{"compound": "BaMgO₆PdPt", "space_group": "P3̄1m", "method": "HSE06", "calculated smallest direct band-gap energy Eg,dir [eV]": 3.15}
{"compound": "O₆PbRa₂Ti", "space_group": "P4mm", "method": "r2SCAN", "bulk elastic modulus [GPa]": 120}
{"compound": "Nd₂NiO₄", "space_group": "P4₂/ncm", "method": "r2SCAN+U", "remark": "4f levels left out", "calculated smallest direct band-gap energy Eg,dir [eV]": 3.04}
{"compound": "(011̄2) InNi₄O₈ surface", "space_group": "R3̄m", "method": "r2SCAN", "surface formation energy [J m⁻²]": 0.9}
{"compound": "LaAlN2", "space_group": "P21/c", "method": "G0W0 with the Bethe-Salpeter equation (from r2SCAN)", "remark": "estimated for the indirect exciton, with the direct one at 3.92 eV", "calculated Eg^opt (G0W0+BSE) [eV]": 3.79}
{"compound": "Ca₂GePbTe₄", "space_group": "Cmmm", "method": "G0W0 from r2SCAN (with r2SCAN's spin-orbit coupling added)", "calculated G0W0+SOC direct band gap [eV]": 0.66, "calculated difference between the direct and fundamental band gaps (G0W0+SOC) [eV]": 0.00}
{"compound": "LiPRu", "space_group": "P4/nmm", "method": "anisotropic Eliashberg theory in r2SCAN", "r2SCAN superconducting critical temperature from the anisotropic Eliashberg equations [K]": 0.0}
{"compound": "tungsten dioxide", "space_group": "P2₁", "system": "temperature: 300", "method": "Boltzmann equation in r2SCAN", "r2SCAN direction-averaged lattice thermal conductivity κL at 300 K [W m⁻¹ K⁻¹]": 28.9, "lattice thermal conductivity along the least conductive direction at 300 K (BTE, r2SCAN) [W m⁻¹ K⁻¹]": 24.26, "highest-to-lowest directional ratio of lattice thermal conductivity κl at 300 K obtained by solving the BTE with r2SCAN force constants": 1.40, "mean ratio of phonon line width to phonon frequency at 300 K (DFT-BTE, r2SCAN) [%]": 0.53, "relative coherence contribution to the lattice thermal conductivity at 300 K (BTE, r2SCAN) [%]": 0.50}
{"compound": "As₃Hg₄P₅", "space_group": "P1", "method": "HSE06", "calculated smallest direct band-gap energy Eg,dir [eV]": 0.96}
{"compound": "(2 1 1) L12 HfPt₃ surface", "space_group": "Pm3̄m", "method": "r2SCAN", "surface formation energy [J m⁻²]": 2.3}
{"compound": "CdTe₂Zn", "space_group": "P4̄m2", "system": "carriers: holes", "method": "PBEsol, with HSE06's band energies", "full-matrix-element hole mobility along the axis where it is largest [cm2/V·s]": 180, "basal-plane hole mobility (tetragonal, trigonal or hexagonal crystal) [cm2/V·s]": 180, "hole mobility μh along the tetragonal, trigonal or hexagonal c axis [cm2/V·s]": 120, "hole weighted mobility μw (mobility × DOS mass^(3/2)) [cm2/V·s]": 38, "momentum relaxation time τm for holes [fs]": 45, "thermopower magnitude at a hole density of 10¹⁸ cm⁻³ from the same model [μV K⁻¹]": 380}
{"compound": "calcium gallate", "space_group": "Fd3̄m", "system": "carriers: electrons", "method": "PBEsol, with the gap widened to HSE06's", "electronic dielectric constant with a scissor shift to the HSE06 band gap": 3.5, "static dielectric constant ε0 with a scissor correction to the HSE06 gap": 11.4}
{"compound": "O₆Sc₂W", "space_group": "P2/c", "method": "r2SCANh", "static dielectric constant κ": 28}
{"compound": "Cu₂GaSr", "space_group": "R3̄m", "method": "r2SCAN with the coupling to phonons", "r2SCAN Sommerfeld coefficient [mJ/(mol K²)]": 6.54}
{"compound": "LaAlTeO6", "space_group": "P312", "method": "r2SCAN", "volume per atom [A^3/atom]": 13}
{"compound": "C₂MnNiO₆", "space_group": "R3̄", "method": "r2SCAN+U", "E_f [eV per atom]": -1.7}